At the PBEsol level, orthorhombic PdPtSi<sub>2</sub> in Pmn2<sub>1</sub>, #31 shows a lattice constant a of 3.539 angstrom, a lattice parameter b of 5.553 angstrom and a unit cell dimension c of 5.993 angstrom. According to PBEsol, F replacing O (FO) (site 8 of 8) in monoclinic Ti<sub>2</sub>HfSiO<sub>8</sub> in Pm, #6 (F doping level: 6.25%) has a lattice constant a of 4.555 angstrom, a lattice parameter b of 2.990 angstrom, a unit cell dimension c of 9.157 angstrom, a ⟨d⟩ from the doped site to its 3 NNs of 2.163 angstrom and a relative change in mean atomic volume of 1.555 %.